According to r2SCAN, an In atom (bonded to 6 O; 3.57 Å from the defect) at an O vacancy holding two H (charge +2; as one H on metal and a hydroxyl; the missing O was bonded to 2 In and 2 Zn; nearest metals Zn at 1.9 Å, In at 2.4 Å, Zn at 2.7 Å, In at 2.7 Å and Zn at 3.1 Å) in amorphous oxide of In and Zn in the atomic ratio 1:2 (remark: not checked against measurements; a learned potential made the glass; without the cell's charged background, about 0.2 eV higher per unit of positive charge; with the core hole its sign may differ) has an initial-state In 1s core-level shift (CLS) from the mean In binding energy in the defect-free film of -0.24 eV and a change in the atom's initial-state In 1s binding energy on introducing the defect of 0.08 eV. According to r2SCAN, an In atom (bonded to 5 O; 3.30 Å from the defect) at an O vacancy (charge +2; the missing O was bonded to 2 In and 1 Zn; nearest metals Zn at 2.3 Å, In at 2.5 Å, In at 2.9 Å, Zn at 3.2 Å and In at 3.2 Å) in amorphous oxide of In and Zn in the atomic ratio 5:1 (remark: not checked against measurements; a learned potential made the glass; without the cell's charged background, about 0.2 eV higher per unit of positive charge; with the core hole its sign may differ) has an initial-state In 1s core-level shift (CLS) from the mean In binding energy in the defect-free film of 0.30 eV and a change in the atom's initial-state In 1s binding energy on introducing the defect of 0.18 eV. According to r2SCAN, an In atom (bonded to 6 O; to 5 O without the defect; 2.83 Å from the defect) at an O vacancy holding two H (charge +2; as one H on metal and a hydroxyl; the missing O was bonded to 2 Ga and 1 Zn; nearest metals Ga at 1.8 Å, Zn at 1.9 Å, Ga at 2.8 Å, Ga at 3.2 Å and In at 3.5 Å) in amorphous In-Ga-Zn-O (In:Ga:Zn = 10:1:1) (remark: not checked against measurements; a learned potential made the glass; without the cell's charged background, about 0.2 eV higher per unit of positive charge; with the core hole its sign may differ) has an initial-state In 1s core-level shift (CLS) from the mean In binding energy in the defect-free film of -0.08 eV and a change in the atom's initial-state In 1s binding energy on introducing the defect of -0.13 eV. At the r2SCAN level, an In atom (bonded to 5 O; 3.74 Å from the defect) at an O vacancy (charge 0; the missing O was bonded to 1 In and 3 Zn; nearest metals Zn at 1.5 Å, Zn at 1.6 Å, Zn at 1.6 Å, In at 2.4 Å and Zn at 3.6 Å) in amorphous In-Ga-Zn-O (In:Ga:Zn = 1:1:4) (remark: not checked against measurements; a learned potential made the glass; with the core hole its sign may differ) shows an initial-state In 1s core-level shift (CLS) from the mean In binding energy in the defect-free film of 0.17 eV and a change in the atom's initial-state In 1s binding energy on introducing the defect of 0.05 eV. According to r2SCAN, an In atom (bonded to 5 O; to 6 O without the defect; 2.45 Å from the defect) at an O vacancy holding two H (charge +2; as one H on metal and a hydroxyl; the missing O was bonded to 3 In and 1 Ga; nearest metals In at 2.1 Å, Ga at 2.2 Å, In at 2.2 Å, In at 2.5 Å and In at 3.4 Å) in amorphous oxide of In and Ga in the atomic ratio 3:1 (remark: not checked against measurements; a learned potential made the glass; without the cell's charged background, about 0.2 eV higher per unit of positive charge; with the core hole its sign may differ) has an initial-state In 1s core-level shift (CLS) from the mean In binding energy in the defect-free film of -0.29 eV and a change in the atom's initial-state In 1s binding energy on introducing the defect of 0.50 eV. According to r2SCAN, an In atom (bonded to 5 O; 3.10 Å from the defect) at an O vacancy holding one H (charge -1; as H on metal; the missing O was bonded to 1 In, 1 Ga and 1 Zn; nearest metals In at 1.8 Å, Zn at 2.1 Å, Ga at 2.3 Å, In at 3.2 Å and In at 3.3 Å) in amorphous In-Ga-Zn-O (In:Ga:Zn = 2:3:1) (remark: not checked against measurements; a learned potential made the glass; it may ionize in a larger cell; metals trap two of the electrons, and in HSE06 such forms are almost never as stable as charge +1; includes a lasting rearrangement of the glass; without the cell's charged background, about 0.2 eV higher per unit of positive charge; with the core hole its sign may differ) has an initial-state In 1s core-level shift (CLS) from the mean In binding energy in the defect-free film of 0.10 eV and a change in the atom's initial-state In 1s binding energy on introducing the defect of -0.02 eV. According to r2SCAN, an In atom (bonded to 6 O; 3.82 Å from the defect) at an O vacancy (charge 0; the missing O was bonded to 1 In and 2 Ga; nearest metals In at 1.7 Å, Ga at 1.8 Å, Ga at 2.8 Å, Ga at 3.1 Å and In at 3.3 Å) in amorphous In-Ga oxide (In:Ga = 1:2) (remark: not checked against measurements; a learned potential made the glass; includes a lasting rearrangement of the glass; with the core hole its sign may differ) has an initial-state In 1s core-level shift (CLS) from the mean In binding energy in the defect-free film of 0.01 eV and a change in the atom's initial-state In 1s binding energy on introducing the defect of -0.29 eV. At the r2SCAN level, an In atom (bonded to 6 O; 3.59 Å from the defect) at an O vacancy (charge 0; the missing O was bonded to 2 In, 1 Ga and 1 Zn; nearest metals Ga at 1.4 Å, In at 2.0 Å, In at 2.2 Å, Zn at 2.6 Å and Ga at 3.2 Å) in amorphous In-Ga-Zn-O (In:Ga:Zn = 3:1:1) (remark: not checked against measurements; a learned potential made the glass; it may ionize in a larger cell; with the core hole its sign may differ) shows an initial-state In 1s core-level shift (CLS) from the mean In binding energy in the defect-free film of -0.24 eV and a change in the atom's initial-state In 1s binding energy on introducing the defect of -0.01 eV. According to r2SCAN, an In atom (bonded to 4 O and 1 H; to 4 O without the defect; 2.07 Å from the defect) at interstitial H (charge -1; as H on metal; nearest metals Zn at 1.6 Å, In at 2.1 Å, In at 2.6 Å, In at 3.0 Å and In at 3.4 Å) in amorphous In-Ga-Zn-O (In:Ga:Zn = 2:1:2) (remark: not checked against measurements; a learned potential made the glass; usually not the lowest form at this charge; without the cell's charged background, about 0.2 eV higher per unit of positive charge; with the core hole its sign may differ) has an initial-state In 1s core-level shift (CLS) from the mean In binding energy in the defect-free film of -0.07 eV and a change in the atom's initial-state In 1s binding energy on introducing the defect of -0.23 eV. At the r2SCAN level, an In atom (bonded to 6 O; 3.29 Å from the defect) at interstitial H (charge +1; as a hydroxyl; nearest metals Ga at 2.3 Å, Ga at 2.5 Å, Ga at 2.6 Å, Ga at 2.7 Å and Ga at 2.9 Å) in amorphous oxide of In and Ga in the atomic ratio 1:5 (remark: not checked against measurements; a learned potential made the glass; without the cell's charged background, about 0.2 eV higher per unit of positive charge; with the core hole its sign may differ) shows an initial-state In 1s core-level shift (CLS) from the mean In binding energy in the defect-free film of -0.27 eV and a change in the atom's initial-state In 1s binding energy on introducing the defect of 0.17 eV. According to r2SCAN, an In atom (bonded to 6 O; 3.80 Å from the defect) at interstitial H (charge -1; as H on metal; nearest metals Zn at 1.6 Å, In at 1.9 Å, Zn at 2.2 Å, In at 3.2 Å and In at 3.2 Å) in amorphous In-Zn oxide (In:Zn = 1:1) (remark: not checked against measurements; a learned potential made the glass; usually not the lowest form at this charge; without the cell's charged background, about 0.2 eV higher per unit of positive charge; with the core hole its sign may differ) has an initial-state In 1s core-level shift (CLS) from the mean In binding energy in the defect-free film of -0.22 eV and a change in the atom's initial-state In 1s binding energy on introducing the defect of -0.05 eV. At the r2SCAN level, an In atom (bonded to 6 O; to 5 O without the defect; 3.92 Å from the defect) at interstitial H (charge -1; as H on metal; nearest metals Zn at 1.5 Å, Zn at 1.8 Å, Zn at 1.9 Å, Zn at 2.9 Å and Zn at 3.4 Å) in amorphous In-Ga-Zn-O (In:Ga:Zn = 2:1:3) (remark: not checked against measurements; a learned potential made the glass; usually not the lowest form at this charge; includes a lasting rearrangement of the glass; without the cell's charged background, about 0.2 eV higher per unit of positive charge; with the core hole its sign may differ) shows an initial-state In 1s core-level shift (CLS) from the mean In binding energy in the defect-free film of -0.67 eV and a change in the atom's initial-state In 1s binding energy on introducing the defect of -0.79 eV.